Crystal	Symmetry	System	Method	σ<sub>ideal</sub> for tension along a cube edge [GPa]	Strain at ultimate tensile strength (UTS) [%]
Sm<sub>3</sub>Ir<sub>3</sub>O<sub>11</sub>	#201	along: 1 0 0	DFT (r2SCAN)	24.3	20